BEEF-vdW, on RPBE's structures gives the (31-2) face of monoclinic Sc<sub>2</sub>Hf<sub>3</sub>N<sub>5</sub> (C2/m) (slab: large) an E<sub>ads</sub>(H) from BEEF-vdW of -0.38 eV.